Calculated properties

a two-atom system of uncharged Fe and Tl in free space (lowest-energy state found, μ > 0 for Tl(δ+) polarity) was studied in scalar-relativistic r2SCAN, where its dipole moment with the atoms 0.35 Å apart equals -1.09 D, its dipole moment with the atoms 0.4 Å apart equals -0.02 D, its dipole moment with the atoms 0.45 Å apart equals 1.09 D, its dipole moment with the atoms 0.5 Å apart equals 0.19 D, its dipole moment with the atoms 0.6 Å apart equals 1.28 D and its dipole moment with the atoms 0.7 Å apart equals 2.17 D.

gaseous Sn(CH3)Cl3 was studied in ωB97X-D3(BJ), where its dipole moment μ equals 3.38 D.

Within PBE0-D3(BJ), gaseous [BF3]2 is found to have an electric dipole moment of 0.00 D, an ε_HOMO of -12.37 eV, a theoretical E_gap (HOMO-LUMO) of 11.93 eV, an E_ZPVE of 67.1 kJ/mol, a S° at T = 298 K of 401 J/(mol K) and a strongest IR band position (harmonic) of 1462 1/cm.

gaseous SiF3(hfac) (hfac: hexafluoroacetylacetonato) was studied in PBE0-D3(BJ), where its electric dipole moment equals 4.10 D, its ε_HOMO equals -9.31 eV, its theoretical E_gap (HOMO-LUMO) equals 5.47 eV, its E_ZPVE equals 205.4 kJ/mol, its S° at T = 298 K equals 533 J/(mol K) and its strongest IR band position (harmonic) equals 1292 1/cm.

Within scalar-relativistic r2SCAN, a two-atom system of uncharged Al and I in free space (lowest-energy state found, μ > 0 for I(δ+) polarity) is found to have a dipole moment with the atoms 0.6 Å apart of 1.77 D, a dipole moment with the atoms 0.7 Å apart of 4.82 D, a dipole moment with the atoms 0.8 Å apart of 5.31 D, a dipole moment with the atoms 0.9 Å apart of 4.92 D, a dipole moment with the atoms 1 Å apart of 4.46 D and a dipole moment with the atoms 1.1 Å apart of 4.08 D.

Within scalar-relativistic r2SCAN, a two-atom system of uncharged Li and Zn in free space (lowest-energy state found, μ > 0 for Zn(δ+) polarity) is found to have a dipole moment with the atoms 0.07 Å apart of -0.08 D, a dipole moment with the atoms 0.1 Å apart of -0.01 D, a dipole moment with the atoms 0.125 Å apart of 0.10 D, a dipole moment with the atoms 0.15 Å apart of 0.19 D, a dipole moment with the atoms 0.2 Å apart of 0.24 D and a dipole moment with the atoms 0.25 Å apart of 0.17 D.

Within ωB97X-D3(BJ), gaseous Mo(SiH3)2Cp(CO)(NO) is found to have a dipole moment μ of 4.22 D.

gaseous n-C3F7OCH3 (name: heptafluoropropyl methyl ether) was studied in ωB97M-V without VV10//ωB97X-D3(BJ), where its μ equals 2.87 D and its α_iso (static, electronic) equals 9.16 Å³.